| compound | symmetry | system | method | remark | result |
|---|---|---|---|---|---|
| gas-phase dissociative electron attachment e⁻ + InMe2(tBu) → InMe2⁻ + tBu | - | - | B2GP-PLYP-D3(BJ)//ωB97X-D3(BJ) | not checked against measurements | thermochemical threshold at 0 K 0.97 eV |
| aqueous-phase [Ge(HO2)(OH)3(H2O)] | - | trigonal bipyramidal, singlet, ligand bound by 1 O, protonated at O; ligand, in any protonation state: peroxide | B3LYP-D4/C-PCM with no outer waters | - | distance between germanium and the coordinating oxygen of the ligand 1.856 Å; d_min(Ge–OH) 1.781 Å; maximum Ge–OH bond distance 1.787 Å; Ge–O(H2O) bond length 2.264 Å |
| Ruddlesden-Popper Sr3Hf2O7 | #36 | - | r2SCAN+rVV10 with PBEsol's Born charges and ε∞ | not checked against measurements | static dielectric constant ε0 (at 0 K) 23.9 |
| cleavage of hydrogen from surface-bound CHNH2, with CNH2 and H both staying adsorbed, on NbSi2(10-12) terminated by silicon | - | - | r2SCAN+rVV10//rev-vdW-DF2 | not checked against measurements; the surface itself rearranges | reaction energy with each species adsorbed separately -0.05 eV |
| OH-terminated α-cristobalite SiO2(101), 4.9 single SiOH/nm² | - | reaction O-TaCl4* + SiH4 → O-TaHCl3* + SiH3Cl (ligand swap with a co-reactant; following O-H* + TaCl5 → O-TaCl4* + HCl; the grafted Ta is bonded to one O and one OH of the surface), periodic surface cell, 1.63 nm² | RPBE//r2SCAN+rVV10 | not checked against measurements | adsorption energy of the reactant before it reacts (negative values mean binding) 0.05 eV; ΔE_rxn from the separated reactants to the separated products 0.01 eV; reaction energy from separated reactants to separated products, best site found 0.17 eV; reaction energy excluding product desorption (separated reactants to adsorbed products) 0.17 eV; E_des of the gaseous product -0.16 eV |
| La/W co-doped tetragonal Hf0.5Zr0.5O2 (P42/nmc) with 12.5% La and 6.25% W on the cation sites | - | zero stress, one Hf13Zr13La4W2O64 special quasirandom structure (SQS) | r2SCAN+rVV10 | the tetragonal cell is distorted, and is tetragonal only on average | average QTAIM atomic charge of La 2.16 e; average QTAIM atomic charge of Hf 2.72 e; average QTAIM atomic charge of Zr 2.69 e; average QTAIM atomic charge of W 3.15 e; average QTAIM atomic charge of O -1.33 e |
| amorphous InGaZnO4 | - | Zn atom (bonded to 4 O; 2.88 Å from the defect) at interstitial H (charge -1; as H on metal; nearest metals Ga at 1.6 Å, Zn at 1.8 Å, Zn at 2.9 Å, Zn at 3.2 Å and Zn at 3.3 Å) | HSE06 on r2SCAN geometries | such values missed their lab check; a learned potential made the glass; the structure isn't a minimum in HSE06; usually not the lowest form at this charge | C_Q (e²qQ/h) of ⁶⁷Zn -34.2 MHz |
| a shorted capacitor of polar (Pca21) Hf0.5Zr0.5O2 (001) between IrAl(110) electrodes | - | 8 cation planes thick, ordered alloy, CsCl-type IrAl strained to fit the film, abrupt single-domain model, polarization counted from cubic fluorite, polarized from bottom to top, with one O vacancy in the outermost layer at the bottom interface, one per 79 Å², neutral cell, planes counted from the interface that the polarization points away from | r2SCAN+rVV10 | not checked against measurements | local density of states at the Fermi energy in cation plane 1 0.058 per eV per cation; local density of states at the Fermi energy in cation plane 2 0.0020 per eV per cation; local density of states at the Fermi energy in cation plane 3 0.00014 per eV per cation; local density of states at the Fermi energy in cation plane 4 1e-05 per eV per cation; local density of states at the Fermi energy in cation plane 5 2.2e-05 per eV per cation; local density of states at the Fermi energy in cation plane 6 0.00029 per eV per cation |
| H-terminated 4H-SiC(0001) (one H per surface Si atom) | - | (dimethylamino)trimethylsilane adsorbed, A = 0.98 nm², P = 10 Pa | transition-state theory on ωB97M-V//r2SCAN+rVV10 | not checked against measurements; on the hexagonally stacked one of this polytype's two terraces | log10(equilibrium coverage) of the molecularly adsorbed species at 250 °C, as a fraction of sites and with reactions neglected -8.2 |
| SiMe3(OH) adsorbed on bare Si(100), with buckled dimers (p(2×2)) | - | adsorbed without dissociation, 0.85/nm² | r2SCAN+rVV10 | at best metastable, as a reacted form is lower in r2SCAN+rVV10 | deformation energy of the substrate 0.26 eV; deformation energy of the adsorbate 0.22 eV; interaction term of the adsorption energy, with adsorbate and surface in their deformed geometries -1.85 eV; nonlocal vdW term of the adsorption energy -0.31 eV |
| second transition state in the aqueous oxidation of the Si-P bond of SiH2(OH)-PH2 (a cluster model of phosphorus-doped silicon) by HO2⁻ | - | 3 further explicit waters, etchant at 1 mol/L, multistep oxidation; at this point: P-O forms, Si-P breaks, O-O breaks and H transfer | ωB97M-V/SMD//B3LYP-D4 | - | WBI(Si–P_leaving) 0.57; central Si atomic charge (IAO) 1.15 e; IAO charge on the leaving P -0.27 e |
| CH2NH2 adsorbed on Ni/Si-terminated NiSi(010) (axes b < a < c) | - | - | RPBE//rev-vdW-DF2 | the same calculation in rev-vdW-DF2 missed its lab check | formation energy taking CH4(g), NH3(g) and H2(g) as reference states 0.56 eV |
| gaseous HfCl2(NH2)2 | - | name: diamidodichlorohafnium | binary-encounter-Bethe (BEB) theory on Hartree-Fock orbitals with an ωB97M-V threshold | not checked against measurements; Hartree-Fock's electronic state may differ from DFT's | electron-impact TICS at 70 eV 14.9 Å²; electron-impact TICS at 100 eV 14.5 Å²; electron-impact TICS at 200 eV 11.5 Å²; electron-impact TICS at 500 eV 6.75 Å²; electron-impact TICS at 1000 eV 4.09 Å² |
| gas-phase dissociation SiMe(OH)3⁺ → SiMe(OH)2 + OH⁺ | - | - | ωB97M-V//ωB97X-D3(BJ) | not checked against measurements | ΔE_diss(0 K) 8.90 eV |
| layered hexagonal (held flat) GaN with Yb on 8.33% of the cation sites | - | stress-free, one quasi-random Ga44Yb4N48 cell | r2SCAN | not checked against measurements | E − Ewz 422.3 meV per formula unit |
| aqueous oxidation of the Si-Si bond of Si(GeH3)(SiH3)(OH)-SiH3 (a cluster model of SiGe) by peracetic acid | - | 3 additional explicit water molecules, 1 M etchant, stepwise oxidation | PBE0-D3(BJ)/SMD//B3LYP-D4 | this method missed its lab check; the change with temperature is unreliable | base-10 logarithm of the per-bond Eyring rate in s⁻¹ at 80 °C and an etchant concentration of 1 mol L⁻¹ -0.8 |
| Nb adatom on Al/Nb-terminated D022 Al3Nb(112) | - | ideal bulk-truncated surface | r2SCAN | not checked against measurements; its lowest form is Nb on Al's site plus Al adatom; a lower path may exist; uses lower magnetic states in which it wasn't relaxed | ν0 across [11-1] from the Vineyard formula 1.6 THz; ν_imag at the saddle point (magnitude), across [11-1] 1.8 THz |
| gas-phase ion-pair formation e⁻ + ZrF(NMe2)2 → Zr(NMe2)2⁺ + F⁻ + e⁻ | - | - | PBE0-D3(BJ)//ωB97X-D3(BJ) | not checked against measurements | thermochemical threshold at 0 K 9.02 eV |
| gaseous Rh(MeCp)(C2H4) | - | name: (ethylene)(methylcyclopentadienyl)rhodium | B2GP-PLYP-D3(BJ)//ωB97X-D3(BJ) | - | singlet-to-triplet electronic energy change 0.60 eV |
| the Σ9 (221)[1-10] symmetric tilt grain boundary in bcc Fe | - | - | PBEsol | the same calculation in r2SCAN missed its lab check; the boundary has opposed moments | grain boundary energy per unit area 1.937 J/m² |
| surface reaction TiBr4* + AlI3* ⟶ AlBrI3* + TiBr3* on the Al-terminated Al3Ti(110) slab | - | - | optB88-vdW//rev-vdW-DF2 | this method puts whole depositions too far uphill; the program warned about an electronic state | reaction energy with each species adsorbed separately 0.96 eV |
| gaseous RhOCl2⁺ | - | triplet, cation of: dichlorooxorhodium | ωB97M-V//ωB97X-D3(BJ) | a ground state's spin is unsure | S–T gap E_singlet − E_triplet (without ZPVE) 0.03 eV |
| electron-induced cleavage of a free Co(CO)(NO)(PF3) molecule into neutral Co(CO)(PF3), the NO⁺ fragment ion and 2 outgoing electrons | - | - | PBE0-D3(BJ)//ωB97X-D3(BJ) | not checked against measurements; the double hybrid and the other functionals disagree | thermochemical threshold at 0 K 11.58 eV |
| amorphous Ga2O3 | - | O atom (neighbours Ga at 1.85 Å (which has 4 O), Ga at 1.87 Å (5 O), Ga at 1.90 Å (5 O)), sample 4, generated by quenching, no defect introduced, smeared by 1 eV, energy axis anchored to the peak position measured for ZnO | LAK with a full core hole on r2SCAN geometries | such values missed their lab check; a learned potential made the glass | O K-edge onset energy (σ = 0.25 Mb) 532.85 eV; centre of gravity of the oxygen K-edge X-ray absorption spectrum over 528–548 eV 539.34 eV; O K-edge XANES peak energy (peak 1 of 3) 534.3 eV; energy position of oxygen K-edge XANES peak 2 of 3 539.0 eV; position of the 3rd of 3 oxygen K-edge X-ray absorption peaks 541.6 eV |